First-principles data

B2GP-PLYP-D3(BJ)//ωB97X-D3(BJ) gives gaseous SiH2ClI (name: chloroiodosilane) (remark: not checked against measurements) an adiabatic electron affinity of 0.73 eV and a vertical detachment energy of the anion of 2.46 eV.

rev-vdW-DF2 on r2SCAN+rVV10 geometries gives the reaction Si-C + H2O → Si-OH + H-C of one molecule with one Si-C bond in a-SiCN:H with 39 at.% H (modeled as Si$_{36}$N$_{22}$C$_{28}$H$_{54}$) (for one 1.92 Å Si–C bond selected for low transition-state energy, attacked Si coordinated by 2 N and 2 C, leaving C by 1 H and 3 Si, at 93°, 102° and 146° to the breaking bond) (remark: barely checked against measurements; the glass is a bond-switching model; probably about 0.2 eV too low, to judge by coupled cluster on molecules) a transition-state energy relative to the gas-phase molecule and pristine glass of 0.63 eV and an activation energy E$_a$ from the lowest-energy pre-reaction state at the bond of 1.02 eV.

LAK on r2SCAN geometries gives an In atom (bonded to 5 O; 3.48 Å from the defect) at interstitial H (charge +1; as a hydroxyl; nearest metals In at 2.6 Å, In at 2.7 Å, In at 2.7 Å, In at 2.8 Å and In at 3.0 Å) in a-InZnO (In:Zn = 5:1) (remark: such values missed their lab check, which had only other elements; a learned potential made the glass) a ¹¹⁵In nuclear quadrupole coupling constant (C_Q) of 133 MHz.

optB88-vdW//rev-vdW-DF2 predicts that Ti(CH$_3$C(CH$_2$)CH$_3$)F$_3$(ad) → TiF$_3$(ad) + CH$_3$C(CH$_2$)CH$_3$(ad) on Al$_3$Ti(110) (Al-terminated) (remark: the same calculation in rev-vdW-DF2 missed its lab check; no saddle was found on the path) has a maximum energy along the proposed reaction path, relative to the adsorbed reactant of 0.63 eV.

r2SCAN predicts that carbon [Fd-3m] (pure shear stress on the (001) plane in the [110] direction) (remark: not checked against measurements; in r2SCAN an instability sets in before the peak) has an engineering shear strain at peak shear stress of 21 %.

vdW-DF2 gives TiCl$_4$ on clean Ni(100) (adsorbed without dissociation, 1.04/nm²) a shortest Ti-Ni bond length between adsorbate and surface of 2.21 Å.

ωB97M-V//ωB97X-D3(BJ) gives the gas-phase dissociation SiH2(NHtBu)⁺ → SiH2 + NHtBu⁺ (rearranged) (remark: not checked against measurements) a ΔE$_{diss}$(0 K) of 1.92 eV.

r2SCAN+rVV10 predicts that a vacuum-separated HfO$_2$ (-101) slab containing 8 cation layers and constructed from the monoclinic structure (space group P21/c) (-1.5% in-plane biaxial strain, unpassivated) (remark: not checked against measurements) has an avg. cation Bader charge, cation layer no. 1 from surface, avg. of both faces of 2.59 e, an avg. cation Bader charge, cation layer no. 2 from surface, avg. of both faces of 2.65 e, an avg. cation Bader charge, cation layer no. 3 from surface, avg. of both faces of 2.64 e and an avg. cation Bader charge, cation layer no. 4 from surface, avg. of both faces of 2.65 e.

a collision-limit estimate on r2SCAN-D4//PBE0-D3(BJ) gives the gas-phase reaction FeCpI(CO)2 → FeCpI(CO) + CO (remark: not checked against measurements; a ground state's spin is unsure) a log10 of an upper bound on the high-pressure rate constant in s⁻¹ at 200 °C of 1.4, a log10 of an upper bound on the high-pressure rate constant in s⁻¹ at 300 °C of 4.5 and a log10 of an upper bound on the high-pressure rate constant in s⁻¹ at 400 °C of 6.6.

DD-r2SCAN gives Ga on Si's site next to a vacancy of Si in zinc-blende SiGe [F-43m] (an ordered alloy, net spin 0 μB at charge +1 and 1 μB at charge 0) (remark: the same atoms are lower as another defect; such barriers missed their lab check, and real ones can be far lower) an E$_b$ (Marcus), electron capture, q = +1 of 1.99 eV, a classical hole-capture energy barrier from the crossing of the configuration-coordinate curves, initial charge 0 of 0.00 eV and a nonradiative hole capture barrier in the Marcus approximation, charge state 0 before capture of 0.00 eV.

binary-encounter-Bethe (BEB) theory on Hartree-Fock orbitals with an ωB97M-V threshold predicts that gaseous ZrF4(OH2) (name: aquatetrafluorozirconium) (remark: not checked against measurements; its ionization threshold is unsure; Hartree-Fock's electronic state may differ from DFT's) has an electron-impact TICS at 15 eV of 0.0433 Å², an electron-impact TICS at 20 eV of 0.879 Å², an electron-impact TICS at 30 eV of 3.63 Å², an electron-impact TICS at 50 eV of 6.73 Å², an electron-impact TICS at 70 eV of 8.20 Å² and an electron-impact TICS at 100 eV of 8.97 Å².

rev-vdW-DF2 gives titanium atom replacing zirconium in a free-standing 1T-ZrSe$_2$ monolayer an equilibrium charge state at midgap of 0.00 e.

binary-encounter-Bethe (BEB) theory on Hartree-Fock orbitals with an ωB97M-V threshold gives gaseous YBr2(NH2) (name: amidodibromoyttrium) (remark: not checked against measurements; Hartree-Fock's electronic state may differ from DFT's) an electron-impact ionization rate constant (Maxwellian EEDF, T$_e$ = 2 eV) of 4.8e-16 m³/s, an electron-impact ionization rate constant (Maxwellian EEDF, T$_e$ = 3 eV) of 4e-15 m³/s, an electron-impact ionization rate constant (Maxwellian EEDF, T$_e$ = 5 eV) of 2.5e-14 m³/s and an electron-impact ionization rate constant (Maxwellian EEDF, T$_e$ = 10 eV) of 1.2e-13 m³/s.

HSE06 on r2SCAN geometries predicts that a Ga atom (bonded to 4 O; 3.10 Å from the defect) at an O vacancy (charge +2; the missing O was bonded to 1 In, 1 Ga and 2 Zn; nearest metals Zn at 2.1 Å, Zn at 2.3 Å, In at 2.5 Å, Zn at 3.0 Å and Ga at 3.1 Å) in non-crystalline InGaZnO$_4$ formed by cooling at 3 kelvin per picosecond (remark: such values missed their lab check; a learned potential made the glass; includes a lasting rearrangement of the glass) has a ⁷¹Ga quadrupole coupling C_Q (eQV_zz/h) of -22.1 MHz.

r2SCAN+rVV10 predicts that a supported Cu cluster of 4 atoms on α-SiO$_2$(101) (cristobalite) with 4.9 single SiOH/nm² (adsorption only, no surface reaction) (remark: this method missed its lab check; the flat form isn't level) has an energy of the heaped or upright form less the flat-lying form of 0.15 eV.

HISS gives a Si dangling bond (backed by two Ge and one O) with added O near the interface of HfO2/SiO2 on Si0.75Ge0.25(001) strained to Si (0.4 Å into the Si$_{0.75}$Ge$_{0.25}$ from interface 4, lower (001) face of Si$_{0.75}$Ge$_{0.25}$ against SiO$_2$) (remark: one site in one model; shallow levels aren't counted; a lower structure may be missing; the passivant also bonds to other atoms; includes a wider rearrangement of the stack) a q (E$_{VBM}$ ≤ E$_F$ ≤ E$_{CBM}$, Si$_{0.75}$Ge$_{0.25}$) of -1 e.

ωB97M-V//ωB97X-D3(BJ) predicts that gas-phase fragmentation of the WHCl⁻ anion to WCl⁻ and atomic hydrogen (remark: not checked against measurements) has a ΔE$_{diss}$(0 K) of 2.71 eV.

rev-vdW-DF2 on r2SCAN+rVV10 geometries gives Ag on free-standing pristine 1L 1H-MoS$_2$ under +6% biaxial strain (tensile) (remark: not checked against measurements) a through-plane migration barrier across the sheet from the landing site of 2.47 eV.

RPBE on r2SCAN geometries predicts that nickel diffusing by the vacancy mechanism in scandium trialuminide [Pm-3m] (occupying the Al lattice site, associated with a missing Al atom) (remark: not checked against measurements; activation energies built on it missed their lab check) has a barrier to long-range 3D migration of 1.08 eV and a highest transition-state energy among the impurity hops, referenced to the ground-state impurity–vacancy complex of 1.08 eV.

optB88-vdW//rev-vdW-DF2 predicts that decomposition of adsorbed C$_2$H$_5$ to adsorbed CH$_3$ and adsorbed CH$_2$ on Si/Ti-terminated Ti$_5$Si$_3$(0001) (remark: the same calculation in rev-vdW-DF2 missed its lab check; the program warned about an electronic state) has an E$_{TS}$ − E$_{IS}$, with the adsorbed reactant as initial state of 1.18 eV.

r2SCAN+rVV10 gives a 3-atom W cluster on bare WC(0001), ending in W (unreacted with the surface) (remark: this method missed its lab check) an energy of the heaped or upright form less the flat-lying form of 3.52 eV.

CCSD(T)//ωB97X-D3(BJ) predicts that the electron-induced heterolytic cleavage CdBr$_2$ → CdBr⁺ + Br⁻ in the gas phase (remark: not checked against measurements) has a thermochemical onset at 0 K of 8.58 eV.

r2SCAN-D4/SMD//B3LYP-D4 with no outer waters and a literature proton hydration energy predicts that the aqueous-phase reaction C$_5$H$_9$NO$_4$ = C$_5$H$_8$NO$_4$⁻ + H⁺ (ligand, in any protonation state: L-glutamate) (remark: the same calculation in ωB97M-V/SMD missed its lab check; the method's mean absolute error on like measurements is 3.4 log units) has a negative base-10 logarithm of the acid dissociation constant at 25 °C of 4.9.

r2SCAN predicts that wurtzite GaN with 25% Mg and 12.5% Ta on the cation sublattice (σ = 0, monodomain, single SQS configuration, Ga$_{30}$Mg$_{12}$Ta$_6$N$_{48}$) (remark: not checked against measurements) has an elastic tensor component C$_{11}$ of 282 GPa, an elastic tensor component C$_{12}$ of 119 GPa, an elastic tensor component C$_{13}$ of 98 GPa, an elastic tensor component C$_{33}$ of 260 GPa and an elastic tensor component C$_{44}$ of 77 GPa.